Calculated properties

1. ZnTi₄ (space group I4/mmm, #139), (100) in-plane biaxial strain of +1.2%: DFT-LDA near-Fermi-level density of states (DOS, window half-width ≈ 0.2 eV) 1.335 states/eV per atom
2. CuSrTeF (space group P4/nmm, #129): PET-OMAD-S (machine-learned potential) (remark: without LO-TO splitting) highest optical phonon frequency at Γ 263 cm-1
3. AuBa₂P (space group Fm3̄m, #225), (111) in-plane biaxial strain of -0.75%: DFT (PBEsol) min. optical phonon freq. at Γ (imag. as negative) 62.12 cm-1
4. ICl (space group Cmcm): AFQMC E_coh 1.528 eV atom⁻¹
5. ordered Sn₀.₅Si₀.₅HfO₄ (space group Cmmm, #65): r2SCAN meta-GGA min. optical phonon freq. at Γ (imag. as negative) 79.31 cm-1
6. WRu3In2 (space group P4/mmm): DFT (PBEsol) bulk modulus 214 GPa
7. AlTiAu₂ (space group Fm3̄m, #225): DFT-LDA average volume per atom 15.9 Å³ per atom
8. TiCu₃LiTe₄ (space group P4̄3m, #215), (111) in-plane biaxial strain of +4.5%: r2SCAN meta-GGA min. optical phonon freq. at Γ (imag. as negative) 59.71 cm-1, direction-averaged optical dielectric constant 8.177, directionally averaged long-wavelength refractive index 2.860
9. BiSb₃S₄Te₂ (space group Pm, #6): optB86b-vdW (remark: doubtful: the cell and its end members may not have kept one structure) E_mix (ref. Bi₂S₂Te and Sb₂S₂Te, both R3̄m) -2.507 meV/atom
10. CuBa₂O₄ (space group I4/mmm, #139): DFT (PBEsol) phonon contribution to the basal-plane electrical resistivity at 300 K 61.31 micro-ohm cm, λ 0.387, electronic MFP λ_e (T = 300 K) 3.032 nm
11. MgNa₂Ba (space group Fm3̄m, #225), using the BaCa₂Mg cell parameters: DFT (PBEsol) near-Fermi-level density of states (DOS, window half-width ≈ 0.2 eV) 0.980 states/eV per atom, mean Fermi speed 3.522 10⁵ m/s, direction-averaged Drude plasma frequency 3.393 eV, ρ × λ (directional average) 21.27 10⁻¹⁶ Ω m²
12. ordered LiGa₀.₅Al₀.₅SeS (space group C2, #5), using the Li₂InAlSe₂S₂ cell parameters: HSE06 hybrid DFT min. optical phonon freq. at Γ (imag. as negative) 102.2 cm-1
13. Cs4TlI3Cl2 (space group P1): PET-OMat-S (machine-learned potential) v_t (polycrystal) 1.078 km s⁻¹, elastic-constant Debye temperature T_D 95.72 K
14. Ba₂CaBr₆ (space group R3̄m, #166): SOGGA (remark: doubtful: it includes the strain energy of another functional's geometry) formation enthalpy -2.18 eV atom⁻¹
15. GaIrNb (space group P6̄2m, #189): DFT (PBEsol) (remark: without LO-TO splitting) highest optical phonon frequency at Γ 266 cm-1
16. BiPb₆Ca₃Sb₂ (space group C2/m, #12): DFT (PBEsol) formation enthalpy -0.41 eV atom⁻¹